First-principles data

[PBE] KNaMg2As2 (space group P4mm, No. 99), V_Mg^0 defect, supercell size: 24 atoms (remark: doubtful): net spin magnetization integrated over the cell = 0.222 Bohr magnetons, maximum spin magnetic moment on a single atom = 0.076 Bohr magnetons
[PBE+D3(BJ)] Sn2SiGeC4 (space group P-4m2, No. 115), In_Sn defect, sublattice concentration 1/8 (remark: doubtful): net spin magnetization integrated over the cell = 0.000 Bohr magnetons, maximum spin magnetic moment on a single atom = 0.000 Bohr magnetons
[PBE] Cr2SiO4 (space group Fdd2, No. 43), B_Si defect, sublattice concentration 1/4: net spin magnetization integrated over the cell = 0.999 Bohr magnetons, maximum spin magnetic moment on a single atom = 3.540 Bohr magnetons
[PBEsol] NaMnSb (space group P4/nmm, No. 129), Fe_Mn defect, sublattice concentration 1/8: net spin magnetization integrated over the cell = 0.982 Bohr magnetons, maximum spin magnetic moment on a single atom = 3.545 Bohr magnetons
[PBEsol] MgI2, Cu substituting for Mg in a sheet, 1 in 12: net spin magnetization integrated over the cell = 1 Bohr magnetons, maximum spin magnetic moment on a single atom = 0.348 Bohr magnetons
[PBE] rutile SnO2 (space group P42/mnm, No. 136), V_Sn^0 defect, supercell size: 24 atoms: net spin magnetization integrated over the cell = 3.997 Bohr magnetons, maximum spin magnetic moment on a single atom = 0.559 Bohr magnetons
[r2SCAN+rVV10] willemite-II Si3N4 (space group I-43d, No. 220), C_N defect, sublattice concentration 1/16: net spin magnetization integrated over the cell = 1 Bohr magnetons, maximum spin magnetic moment on a single atom = 0.383 Bohr magnetons
[PBE] SiGe (space group Cm, No. 8), Co_Si defect (site 4 of 6), 16.7% Co doping (remark: doubtful): net spin magnetization integrated over the cell = 0.203 Bohr magnetons, maximum spin magnetic moment on a single atom = 0.163 Bohr magnetons
[LDA] MoSSe (space group P3m1, No. 156), Sb_Mo defect (site 1 of 4), sublattice concentration 1/12 (remark: doubtful): net spin magnetization integrated over the cell = 0.170 Bohr magnetons, maximum spin magnetic moment on a single atom = 0.048 Bohr magnetons
[PBE] ScIn3N4 (space group Pm-3m, No. 221), V_Sc^0 defect, supercell size: 32 atoms (remark: doubtful: the moment doesn't fit the electron count, so bands are partly filled on this k-mesh): net spin magnetization integrated over the cell = 1.476 Bohr magnetons, maximum spin magnetic moment on a single atom = 0.157 Bohr magnetons
[r2SCAN] ferroelectric LiNbO3 (space group R3c, No. 161), Mn_Li defect, sublattice concentration 1/8 (remark: doubtful: the moment doesn't fit the electron count, so bands are partly filled on this k-mesh): net spin magnetization integrated over the cell = 4.598 Bohr magnetons, maximum spin magnetic moment on a single atom = 4.439 Bohr magnetons
[PBE+D3] Ga3AlPAs3 (space group Pm, No. 6), Ga_P^0 defect, supercell size: 32 atoms (remark: doubtful): net spin magnetization integrated over the cell = 0.271 Bohr magnetons, maximum spin magnetic moment on a single atom = 0.033 Bohr magnetons